Calculated properties

Formula & Space group & Theory & Elastic stiffness constant C11 [GPa] & Elastic stiffness constant C12 [GPa] & Elastic stiffness constant C13 [GPa] & Elastic stiffness constant C33 [GPa] & Elastic stiffness constant C44 [GPa] & Elastic stiffness constant C66 [GPa] \\
\hline
Ti5AuIn4 & P4/mmm & r2SCAN & 187 & 58.8 & 72.1 & 172 & 83.8 & 44.2 \\